Simulation summary

ZrNb3Fe4P4 (Pm)
functional: mBEEF
enthalpy of formation: -0.84 eV/atom

Rh₆NiAl₅ (Cmmm)
functional: DFT (PBEsol)
enthalpy of formation: -0.91 eV/atom

Be2Ge2PSbAs2 (C2)
functional: MACE-MPA-0+D3(BJ) (machine-learned potential)
enthalpy of formation: -0.10 eV/atom

Ta₃CuAu₂Zn₆ (Cmmm)
functional: SevenNet-0 (machine-learned potential)
enthalpy of formation: -0.17 eV/atom